{"compound": "BeCN2", "space_group": "Cmc2_1, No. 36", "method": "r2SCAN meta-GGA", "formation energy from the elements [eV per atom]": -0.60}
{"compound": "GaRh3S6", "space_group": "P2_1, No. 4", "method": "HSE06 hybrid DFT", "formation energy from the elements [eV per atom]": -0.68}
{"compound": "Fe3Co2Ir3", "space_group": "P4mm, No. 99", "method": "r2SCAN meta-GGA", "formation energy from the elements [eV per atom]": -0.10}
{"compound": "MgAl2SiAs4", "space_group": "I-4, No. 82", "method": "r2SCAN+rVV10", "formation energy from the elements [eV per atom]": -0.47}
{"compound": "SmTaO4", "space_group": "C2/c, No. 15", "method": "r2SCAN meta-GGA", "formation energy from the elements [eV per atom]": -3.53}
{"compound": "β-Bi2O3", "method": "DFT (PBEsol)", "formation energy from the elements [eV per atom]": -1.23, "observed": "Bi2O3 (P21/c): formation enthalpy -138 kcal/mol (298 K)"}
{"compound": "K2Cr3Hf4Si3O24", "space_group": "C2, No. 5", "method": "PBE0", "formation energy from the elements [eV per atom]": -2.58}
{"compound": "Ba3LaV2Mo2O12", "space_group": "Pn-3m, No. 224", "method": "r2SCAN meta-GGA", "formation energy from the elements [eV per atom]": -2.88}
{"compound": "ZnPt3O7", "space_group": "Pmn21", "method": "r2SCAN+U", "formation energy from the elements [eV per atom]": -0.90}
{"compound": "Pt2TiO6", "space_group": "P-31m, No. 162", "method": "r2SCAN meta-GGA", "formation energy from the elements [eV per atom]": -1.43}
{"compound": "Sr2Si(CN2)4", "space_group": "I-42m, No. 121", "method": "r2SCANh", "formation energy from the elements [eV per atom]": -0.62}
{"compound": "Ti3B2C", "space_group": "Cmcm, No. 63", "method": "r2SCAN+D4", "formation energy from the elements [eV per atom]": -0.85}
{"compound": "La2Rh5PtB4", "space_group": "Pmmm, No. 47", "method": "r2SCAN meta-GGA", "formation energy from the elements [eV per atom]": -0.72}
{"compound": "TiNbO4", "space_group": "Pnc2, No. 30", "method": "r2SCAN+U", "formation energy from the elements [eV per atom]": -3.11}
{"compound": "CaTiCl6", "space_group": "R-3, No. 148", "method": "r2SCAN+rVV10", "formation energy from the elements [eV per atom]": -2.20}
{"compound": "ScCm7Mo6O30", "space_group": "R-3", "method": "r2SCAN+U", "formation energy from the elements [eV per atom]": -2.71}
{"compound": "MgSe2", "space_group": "Pnnm, No. 58", "method": "r2SCAN+rVV10", "formation energy from the elements [eV per atom]": -0.96}
{"compound": "NdMn2Ge2", "space_group": "I4/mmm, No. 139", "method": "r2SCAN meta-GGA", "formation energy from the elements [eV per atom]": -0.62}
{"compound": "K6NaGeVO8", "space_group": "P-1, No. 2", "method": "HSE06 hybrid DFT", "formation energy from the elements [eV per atom]": -1.92}
{"compound": "hexagonal InGaO3", "space_group": "P63/mmc", "method": "r2SCAN meta-GGA", "formation energy from the elements [eV per atom]": -1.96}
{"compound": "dry ice (CO2)", "method": "r2SCAN+rVV10", "formation energy from the elements [eV per atom]": -1.38}
{"compound": "Be3SiAs2Se2", "space_group": "Pmc2_1, No. 26", "method": "r2SCAN+rVV10", "formation energy from the elements [eV per atom]": -0.60}
{"compound": "LaAgTi2O6", "space_group": "R3, No. 146", "method": "r2SCANh", "formation energy from the elements [eV per atom]": -3.02}
{"compound": "Y2CoAl8", "space_group": "P4/mmm, No. 123", "method": "r2SCAN meta-GGA", "formation energy from the elements [eV per atom]": -0.44}